Computed values

Formula	Symmetry	System	Functional	Remark	Result
1T-HfS2	P-3m1	interstitial Na	r²SCAN+rVV10	-	sodium Bader net charge at a total defect charge of +1 0.84 e
ordered In₀.₁₂₅Al₀.₈₇₅N	Cm	Na_Al defect, an ordered alloy, on the 2a site with 4 N neighbours at a mean 1.91 Å	DFT-r2SCAN	-	sodium Bader net charge at a total defect charge of -2 0.81 e
zinc-blende GaP	F-43m	Na on Ga's site	DFT-r2SCAN	-	sodium Bader net charge at a total defect charge of 0 0.79 e; sodium Bader net charge at a total defect charge of -2 0.78 e
HfZrO4	P21	Na on Zr's site, an ordered alloy	DFT-r2SCAN	-	sodium Bader net charge at a total defect charge of 0 0.87 e; sodium Bader net charge at a total defect charge of -1 0.87 e; sodium Bader net charge at a total defect charge of -3 0.87 e
ZnInGaO₄ (indium gallium zinc oxide)	R3m	Naᵢ defect	DFT-r2SCAN	-	sodium Bader net charge at a total defect charge of +1 0.83 e
ZnTe (zinc telluride)	-	Naᵢ defect	r²SCAN+rVV10	-	sodium Bader net charge at a total defect charge of +1 0.81 e
h-boron nitride	-	Naᵢ defect	r²SCAN+rVV10	-	sodium Bader net charge at a total defect charge of +1 0.85 e
Si (silicon)	-	Na_Si defect	DFT-r2SCAN	this charge state isn't settled; may be far off, from a poor partition	sodium Bader net charge at a total defect charge of +1 0.79 e; sodium Bader net charge at a total defect charge of -1 0.80 e
2H-WS2	P63/mmc	interstitial Na	r²SCAN+rVV10	-	sodium Bader net charge at a total defect charge of +1 0.84 e
α-silicon nitride	-	Naᵢ defect	DFT-r2SCAN	this charge state isn't settled; may be far off, from a poor partition	sodium Bader net charge at a total defect charge of -1 0.85 e
WO₃ (tungsten(VI) oxide)	P2₁/c	Naᵢ defect	DFT-r2SCAN	-	sodium Bader net charge at a total defect charge of +1 0.89 e
zinc-blende GeSi	F-43m	Na on Si's site	DFT-r2SCAN	-	sodium Bader net charge at a total defect charge of 0 0.79 e; sodium Bader net charge at a total defect charge of -2 0.79 e
ordered Ga₀.₁₂₅Al₀.₈₇₅N	Cm	Naᵢ defect, an ordered alloy	DFT-r2SCAN	this charge state isn't settled	sodium Bader net charge at a total defect charge of -1 0.77 e
rhombohedral yttrium oxyfluoride	R3̄m	Na_Y defect	DFT-r2SCAN	this charge state isn't settled	sodium Bader net charge at a total defect charge of +2 0.89 e; sodium Bader net charge at a total defect charge of +1 0.89 e
anatase titanium dioxide	-	Naᵢ defect	DFT-r2SCAN	-	sodium Bader net charge at a total defect charge of +1 0.84 e
2H-molybdenum disulphide	P6₃/mmc	Na_Mo defect	r²SCAN+rVV10	this charge state isn't settled	sodium Bader net charge at a total defect charge of -1 0.81 e; sodium Bader net charge at a total defect charge of -2 0.81 e
ZrSiO4	I41/amd	interstitial Na	DFT-r2SCAN	-	sodium Bader net charge at a total defect charge of +1 0.83 e; sodium Bader net charge at a total defect charge of 0 0.82 e
low quartz (silica)	-	Na_Si defect	DFT-r2SCAN	-	sodium Bader net charge at a total defect charge of +3 0.89 e; sodium Bader net charge at a total defect charge of +1 0.90 e; sodium Bader net charge at a total defect charge of 0 0.89 e; sodium Bader net charge at a total defect charge of -1 0.88 e; sodium Bader net charge at a total defect charge of -3 0.86 e
ordered In₀.₇₅Al₀.₂₅As	P4̄3m	Na_Al defect, an ordered alloy	r²SCAN+rVV10	-	sodium Bader net charge at a total defect charge of 0 0.81 e; sodium Bader net charge at a total defect charge of -2 0.79 e
MgO	Fm-3m	Na on Mg's site	DFT-r2SCAN	-	sodium Bader net charge at a total defect charge of -1 0.83 e
B₄C (boron carbide)	Cm	Naᵢ defect	DFT-r2SCAN	-	sodium Bader net charge at a total defect charge of +1 0.77 e
Si2CN4	Aea2	interstitial Na	DFT-r2SCAN	this charge state isn't settled	sodium Bader net charge at a total defect charge of -1 0.89 e
GaSb (gallium antimonide)	-	Na_Ga defect	r²SCAN+rVV10	-	sodium Bader net charge at a total defect charge of -2 0.80 e
zinc-blende boron phosphide	F4̄3m	Na_B defect	DFT-r2SCAN	-	sodium Bader net charge at a total defect charge of +2 0.78 e; sodium Bader net charge at a total defect charge of +1 0.78 e; sodium Bader net charge at a total defect charge of 0 0.78 e; sodium Bader net charge at a total defect charge of -1 0.78 e; sodium Bader net charge at a total defect charge of -2 0.77 e